DFT results

We ran PET-OMat-S (machine-learned potential) on a neutral cadmium self-interstitial in CdHgZn6Te8 (space group Cm) (relative to the pure elements, supercell of 32 atoms) and found that its defect formation energy is 0.8 eV.

When CdHg3Se2S2 (space group Cmm2) is calculated with PBEsol, the E_f is -0.3 eV/atom.

We ran r2SCAN+D3(BJ) on ScPd2Ga (11-20) (space group P63/mmc) (t_film = 10.6 Å) and found that its E_surf is 1.8 J/m^2.

When the (010) surface of Rb2AgNbS4 (space group Fddd) (6.8 Å film) is calculated with r2SCAN, the CBM depth below vacuum is 2.6 eV.

We ran LDA on Ni4CuAuAl10 (space group C2) and found that its mean density of states in a window of roughly ±0.4 eV centred on E_F is 0.314 states/eV per atom.

When LaPo (space group Fm-3m) is calculated with r2SCAN, the volume is 37 Å³ per atom.

When Ti2Ir3Sn2 (11-20) (space group R3m) (t_film = 6.6 Å) is calculated with PET-OMat-S (machine-learned potential), the E_surf is 1.4 J/m^2.

We ran r2SCAN on a neutral vacant selenium site in ScZrPSe (space group R3m) (cell size N_atoms = 52) and found that its mean outward relaxation of the nearest neighbours around the defect is 0.052 Å and its maximum change in position of a host atom is 0.165 Å.

When Ga3PAsSb (space group P-4m2) is calculated with r2SCAN, the unit cell dimension a is 4.068 Å and the c-axis lattice parameter is 17.24 Å.

When indium at the aluminum position (10-fold site) in Zr2Al3 (space group Fdd2) (1 out of 18) is calculated with HSE06, the mean density of states in a window of roughly ±0.4 eV centred on E_F is 0.415 states/eV per atom.

When In6SeS (space group P2/m) is calculated with r2SCAN+rVV10 (remark: doubtful: it includes the strain energy of another functional's geometry), the excess enthalpy over a mechanical mixture of R-3m In3Se and R-3m In3S is 2.724 meV/atom.

We ran r2SCAN on zirconium at the copper position in Cu2CdSiS4 (space group Pmn21) (with 25% zirconium) and found that its mean distance between the dopant and its 4 nearest neighbours is 2.614 Å and its ΔV/V (per-atom volumes) is 5.261 %.

We ran optB88-vdW on a neutral vacant molybdenum site in filled beta-manganese Mo3Co2N (cell size N_atoms = 24) and found that its mean density of states in a window of roughly ±0.4 eV centred on E_F is 1.057 states/eV per atom, its spin polarization near the Fermi level is -26.94 %, its net spin magnetic moment per cell is 7.81 Bohr magnetons and its highest spin moment of any atom is 1.108 Bohr magnetons.

When Sr2Te3Se3 (space group Cm) is calculated with r2SCAN+rVV10, the threshold energy for strong absorption (10 per micrometer) is 1.669 eV, the reflectivity at 589 nm is 45.95 %, the 589 nm refractive index is 4.601, the optical constant k at λ = 589 nm is 1.637, the 193 nm refractive index is 1.518 and the optical constant k at λ = 193 nm is 1.745.

We ran vdW-DF-cx on neutral copper on the platinum site in Pt2NiCu5 (space group Pmmm) (relative to the pure elements, supercell of 32 atoms) (remark: doubtful: it includes the strain energy of another functional's geometry) and found that its defect formation energy is 0.4 eV.

We ran PBEsol on scandium at the lutetium position in Lu3Au3Sb4 (space group I-43d) (1 out of 12) and found that its substitutional energy is 0.3 eV.